Calculated properties

1. CaGe2Ni2 in I4/mmm, relaxed using the r2SCAN functional: r2SCAN + Boltzmann transport with a constant mean free path (remark: this method missed its lab check; the bands' parts of the mean Hall coefficient nearly cancel, so unequal scattering could change even its sign) apparent carrier density from the size of the mean Hall coefficient at 295 K 14.1 ×10²² cm⁻³, Hall mobility at 295 K per nm of mean free path 0.453 cm²/(V s)
2. gas-phase DEA reaction RuO2Cl2 + e⁻ → RuO2Cl + Cl⁻: ωB97M-V//ωB97X-D3(BJ) (remark: not checked against measurements) thermochemical threshold energy at 0 K -1.33 eV
3. alpha-Al2O3, interstitial Co atom, net magnetization 0 μB (q = +3), 1 μB (q = +2), metastable geometry for q = +2: DD-r2SCAN (remark: a lower electronic state was found; such barriers missed their lab check, and real ones can be far lower) classical capture barrier from the configuration-coordinate curves (hole capture at charge +2) 0.28 eV, Marcus capture barrier (hole capture at charge +2) 0.21 eV
4. CH3C(CH2)N* + O* -> CH3C(CH)N* + OH* on Ni (111): harmonic transition-state theory on r2SCAN+rVV10//rev-vdW-DF2 (remark: the same calculation in rev-vdW-DF2 missed its lab check on barriers) log10 of the forward rate constant in s⁻¹ (200 °C, per site at unit coverages) 3.9, log10 of the forward rate constant in s⁻¹ (300 °C, per site at unit coverages) 5.5, log10 of the forward rate constant in s⁻¹ (400 °C, per site at unit coverages) 6.7, log10 of the backward rate constant in s⁻¹ (300 °C, per site at unit coverages) 4.5